First-principles data

Calculations on Ga4BP4Sb in R3m, No. 160 with MACE-MPA-0 (machine-learned potential) yield a lowest optical phonon at the zone centre (negative if imaginary) of 39.71 cm⁻¹.

With HSEsol, we obtain for the (100) surface of TiIn in Pmma (9.7 Å film) a theoretical band gap of 0.00 eV.

With GGA-PBEsol, we obtain for Pb4Ru4YLa3Si4 in Cm, No. 8 a formation energy of -0.67 eV/atom.

Calculations on the point defect Ca_Ag× (site 1 of 3) in Al6Ag6Ca in C2/m, No. 12 (26-atom simulation cell, with respect to the elemental phases) with LDA (remark: doubtful: it includes the strain energy of another functional's geometry) yield a formation energy of -1.40 eV.

Calculations on Cu2Ni4Co in C2/m, No. 12 with HSE (remark: doubtful: the cell isn't fully relaxed) yield a theoretical band gap of 0.00 eV.

With SOGGA, we obtain for the (100) surface of Sc2Ni2Si in Immm (3.9 Å film) a work function of 3.76 eV.

Calculations on Ga substituting for Sn in Ag3SnSe3 in R-3 (1 in 4) with HSE (remark: doubtful: the cells may differ in a second way, such as a distortion that only some of them made, so their differences needn't come from the stated change) yield a substitution energy of -0.29 eV.

Calculations on the point defect Hf_Bi (site 1 of 3) in InBi3Se6 in Cm, No. 8 (substitution level 1/9) with GGA-PBEsol (remark: doubtful: the moment doesn't fit the electron count, so bands are partly filled on this k-mesh) yield a net spin moment of the cell of 0.856 μB and a largest spin moment on one atom of 0.189 μB.

Calculations on FeTaZr2 (110) in P4mm, No. 99 (4.4 Å thick film) with LDA yield a work function of 3.63 eV.

Calculations on CaLi2Br4 in C2/m, No. 12 with r²SCAN yield a volume of 28.9 Å³/atom.

With rMS-RPBEl, we obtain for the point defect V_P× (next to 6 Co and 3 Sc) in CoScP in P31m, No. 157 (27-atom host supercell) a density of states within about 0.4 eV of the Fermi level of 0.294 states/eV per atom, a spin polarisation near the Fermi level of -7.16 %, a net spin moment of the cell of 8.084 μB and a largest spin moment on one atom of 1.206 μB.

With HSEsol, we obtain for Zn17BS18 in R3m a theoretical widest gap near the Fermi level of 3.099 eV and a theoretical gap between filled and empty levels of 0.000 eV.

Calculations on the point defect Cl_i× in RhCs2F4Cl2 in I4/mmm, No. 139 (36-atom simulation cell, with respect to the elemental phases) with GGA-PBEsol (remark: doubtful) yield a formation energy of 0.70 eV.

With MACE-MPA-0 (machine-learned potential), we obtain for the point defect Na_Ca (site 2 of 3) in Ag3MgCa2 in P-3m1, No. 164 (substitution level 1/12) a substitution energy of 0.81 eV.

Calculations on Y2Mg4Ca3 (10-10) in P-3m1, No. 164 (9.5 Å thick film) with r2SCAN+SOC yield a density of states within about 0.2 eV of the Fermi level of 1.075 states/eV per atom.

Calculations on the point defect Sc_In in cubic indium digermanate (substitution level 1/8) with r²SCAN yield a lattice constant a of 9.724 Å, a mean distance from the doped site to its 2 nearest neighbours of 2.090 Å and a change in volume per atom of -0.437 %.

With r²SCAN, we obtain for the point defect Si_Hf× in zircon-type hafnium orthosilicate (36-atom host supercell) a mean outward shift of the defect site's first shell of neighbours of -0.046 Å and a largest shift of a host atom of 0.412 Å.

With EV93, we obtain for the (11-20) surface of CsYMnBr6 in P312 (14.0 Å film) a largest spin moment on one atom of 4.474 μB.

Calculations on ordered AlAs0.5Sb0.5 in I-42d, No. 122 with GGA-PBEsol yield a formation energy of -0.27 eV/atom.

Calculations on PdTiSi in Pnma, No. 62 with HSE yield a theoretical gap between filled and empty levels of 0.055 eV.

With GGA-PBEsol, we obtain for the point defect V_Sc× (site 1 of 2) in ordered Sc0.8In0.2N in R-3m, No. 166 (30-atom host supercell) a net spin moment of the cell of 0.948 μB and a largest spin moment on one atom of 0.083 μB.

With r2SCAN-L, we obtain for CrIr2Rh in Ama2 (remark: doubtful: it includes the strain energy of another functional's geometry) a formation energy of -0.17 eV/atom.

With r²SCAN, we obtain for Ir3VTi2 (110) in P4/mmm, No. 123 (8.0 Å thick film) a density of states within about 0.2 eV of the Fermi level of 0.861 states/eV per atom.

With EAM (force field), we obtain for the (100) surface of Ti6MoCu in I4/mmm (6.4 Å film) a surface energy of 1.45 J/m2.

Calculations on Mn2YSi in R3m, No. 160 with r²SCAN yield a theoretical band gap of 0.00 eV.

Calculations on the point defect Bi_Sb (site 1 of 2) in Ni4TiZr2Sb4 in I-42m, No. 121 (substitution level 1/12) with r²SCAN yield a lattice constant a of 6.015 Å, a lattice constant c of 11.94 Å, a mean distance from the doped site to its 4 nearest neighbours of 2.655 Å and a change in volume per atom of 0.583 %.

Calculations on AlCu2Ag (100) in Pmmn, No. 59 (8.6 Å thick film) with HSEsol yield a work function of 4.82 eV.

Calculations on CdZn15S10Te6 in P3m1, No. 156 (widely separated impurity pair) with HSE yield a lattice constant a of 8.107 Å, a lattice constant c of 26.48 Å and a shortest distance between the two Cd atoms of 6.123 Å.

Calculations on SrMg2InSn in I4mm with HISS yield a density of states within about 0.2 eV of the Fermi level of 0.203 states/eV per atom.

Calculations on SnAlTi4C2 (11-20) in P-6m2, No. 187 (7.7 Å thick film) with HSE12s yield a work function of 3.47 eV.

Calculations on Ga substituting for W in ZnWO4 in P2/c (1 in 4) with GGA-PBEsol yield a substitution energy of 7.94 eV.

With r²SCAN, we obtain for the (010) surface of Ag7Zn2Ga2 in Imm2 (17.6 Å film) a work function of 4.28 eV.